Calculated properties

Compound, Symmetry, Method, Remark, Result
In7P6Sb, No. 160, HISS, -, calculated energy band gap 0.36 eV
MoNi6Al, No. 123, PET-OMat-S (machine-learned potential), without LO-TO splitting, highest optical phonon frequency at Γ 311 cm⁻¹